Al_Ni at the (111) twin boundary of MnP-type NiSi, on the most open Ni site of the GB, 1 solute/1.14 nm² / DFT-r2SCAN (remark: not checked against measurements) / E_seg relative to a substitutional site in bulk NiSi (negative if bound): -1.13 eV
Al substituting for Ni at the coincidence interface of Pnma NiSi(010) with Ta-terminated WC-type TaN(0001), substituting on the most open Ni site, one solute atom per 1.42 nm², matched at 5:19 surface cells, rotated by 7.4°, TaN strained by 3.5% and -3% / DFT-r2SCAN (remark: not checked against measurements; an idealized interface, with no sites tried inside the TaN) / E_seg relative to a substitutional site in bulk NiSi (negative if bound): -1.85 eV